When monoclinic Ag$_{3}$Pt$_{2}$Mg$_{4}$ (C2/m, #12) is calculated with r2SCAN, the enthalpy of formation is -0.47 eV/atom.